When the recoil ejection of O from the surface of hydroxylated monoclinic HfO2(-111), with 2.3 terminal OH and 2.3 bridging OH per nm² (kick along the outward normal to the O atom, which has 3 O-Hf bonds to the surface and lies 1.75 Å below the highest atom, 1.31 nm² cell at 0 K, one trajectory after a recoil of 10.97 eV) is calculated with r2SCAN molecular dynamics, the force pulling the O back (at 4.77 fs) is 4.25 eV/Å, the force pulling the O back (at 10.07 fs) is 5.55 eV/Å, the force pulling the O back (at 15.37 fs) is 4.96 eV/Å, the force pulling the O back (at 23.38 fs) is 2.38 eV/Å, the force pulling the O back (at 32.38 fs) is 1.17 eV/Å and the force pulling the O back (at 42.88 fs) is 0.81 eV/Å.